Formula & Symmetry & System & Theory & Unit-cell edge length a [Å] & Lattice parameter c [Å] & Average bond length at the dopant site (4 nearest neighbors) [Å] & Change in average atomic volume [%] \\
\hline
HgZn3Se2Te2 & R3m & As substituting for Se (next to 1 Hg and 3 Zn), 12.5% As & r2SCAN & 4.200 & 42.38 & 2.441 & -0.890 \\
chalcopyrite-type CuPN$_2$ & - & platinum on the copper site (PtCu), on 1 of 8 sublattice sites & r2SCAN & 4.508 & 7.671 & 2.187 & 1.881 \\